monoclinic hafnium(IV) oxide [P21/c], Cu_{Hf} center, M_tot = 1 μ_B at q = 0, M_tot = 2 μ_B at q = -1, metastable state at q = -1; DD-r²SCAN (remark: the same atoms are lower as another defect; such values missed their lab check); vertical emission energy if radiative (electron capture at charge 0) 3.86 eV; vertical photoionization energy (electron release from charge -1) 6.20 eV
wurtzite gallium mononitride, Cu_{Ga} center, M_tot = 2 μ_B at q = 0, M_tot = 1 μ_B at q = -1; r2SCAN (remark: such energies were too low in their lab check); vertical emission energy if radiative (electron capture at charge 0) 1.06 eV; vertical photoionization energy (electron release from charge -1) 1.78 eV; vertical emission energy if radiative (hole capture at charge -1) 0.59 eV; vertical photoionization energy (hole release from charge 0) 1.31 eV
diamond cubic Si [Fd-3m], Ta on Si's site, net spin 1 μB at charge 0 and 2 μB at charge -1; HISS (remark: such values missed their lab check); vertical emission energy if radiative (electron capture at charge 0) 0.36 eV; vertical photoionization energy (electron release from charge -1) 0.43 eV; vertical emission energy if radiative (hole capture at charge -1) 0.99 eV; vertical photoionization energy (hole release from charge 0) 1.06 eV
alpha-quartz SiO2 [P3221], Re on Si's site, net spin 2 μB at charge +1 and 1 μB at charge 0; HSE06 (remark: such energies were too low in their lab check); vertical emission energy if radiative (electron capture at charge +1) 2.47 eV; vertical photoionization energy (electron release from charge 0) 5.30 eV; vertical emission energy if radiative (hole capture at charge 0) 2.52 eV; vertical photoionization energy (hole release from charge +1) 5.35 eV
β-trisilicon tetranitride, Sb_{N} center, N site type: 3 × Si at mean 1.74 Å, spin polarization 1 μB at q = +3 and 0 μB at q = +2, metastable minimum used for q = +2; DD-r²SCAN (remark: it has rearranged away from the named sites; such values missed their lab check); vertical emission energy if radiative (electron capture at charge +3) 5.05 eV; vertical photoionization energy (electron release from charge +2) 6.76 eV; vertical emission energy if radiative (hole capture at charge +2) 0.19 eV; vertical photoionization energy (hole release from charge +3) 1.90 eV
4H-carborundum [P63mc], Cd_{Si} center, h configuration on the Si sublattice, M(q = -1) = 1 μ_B, M(q = -2) = 0 μ_B; HISS (remark: such values missed their lab check); vertical emission energy if radiative (electron capture at charge -1) 1.61 eV; vertical photoionization energy (electron release from charge -2) 2.38 eV; vertical emission energy if radiative (hole capture at charge -2) 1.30 eV; vertical photoionization energy (hole release from charge -1) 2.08 eV
monoclinic ZrO2 [P21/c], vacancy of O, on the O site with 3 Zr neighbours at a mean 2.09 Å, net spin 1 μB at charge +1 and 0 μB at charge 0, in a metastable form at charge 0; HISS (remark: such values missed their lab check); vertical emission energy if radiative (electron capture at charge +1) 0.42 eV; vertical photoionization energy (electron release from charge 0) 2.36 eV